crystal & symmetry & system & method & remark & result \\
\hline
Cs₂La₂TeSe₃ & #156 & +3% (112̄0) biaxial strain, out-of-plane dimension fixed & PBE0 & - & calculated lowest direct band-gap energy E_dir 3.527 eV \\
C₃H₆CrN₂O₆ & #11 & -2.25% (001) biaxial strain, out-of-plane dimension fixed & rVV10 & - & calculated band gap 1.24 eV \\
CoIrAgAl₃ & #139 & - & DFT-r2SCAN & - & DOS near EF (about ±0.4 eV) 0.331 states/eV per atom \\
CrIr₇ & #225 & -1.5% (111) biaxial strain & PET-OMat-S (machine-learned potential) & - & volume per atom 13.9 Å^3/atom \\
Ba₆Re₂N₆O & #148 & +0.8% (0001) biaxial strain & PET-OMat-S (machine-learned potential) & - & volume per atom 23.2 Å^3/atom \\
C2H5N7O4 & P21/c & at 1 GPa & CHGNet 0.3.0+D3(BJ) (machine-learned potential) & doubtful: it relaxed to a cell whose proportions differ from the given one's by over 8% & wavenumber of the lowest-lying optical phonon at the Brillouin zone centre (negative if imaginary) 22.59 cm^-1 \\
SrCd₆Zn₄ & #187 & - & MACE-MPA-0 (machine-learned potential) & - & ΔHf -0.10 eV per atom \\
Ta₄W₅ & #139 & - & optPBE-vdW & - & volume per atom 17.0 Å^3/atom \\